Simulation summary

At the MACE-MPA-0 (machine-learned potential) level, neutral H in an interstitial position (H_i) in cabriite (Pd2CuSn) (32-atom host supercell, chemical potentials taken from the elemental phases) shows a defect formation energy of -0.04 eV.
According to PET-OMat-S (machine-learned potential), a neutral Se vacancy (V_Se) (site 1 of 2) in Pb4 Se2 Sn1 Te3 (space group No. 44) (30-atom host supercell, chemical potentials taken from the elemental phases) has a defect formation energy of 2.15 eV.